First-principles data

r2SCAN+rVV10 predicts that adsorbed SiH2 on bare Mo(110) (non-dissociative adsorption, θ = 0.89 nm⁻²) (remark: at best metastable, as a reacted form is lower in r2SCAN+rVV10) has a shortest bond from adsorbate Si to surface Mo of 2.47 Å, a shortest bond from adsorbate H to surface Mo of 1.83 Å and a largest change in Si-H bond length on adsorption of 0.185 Å.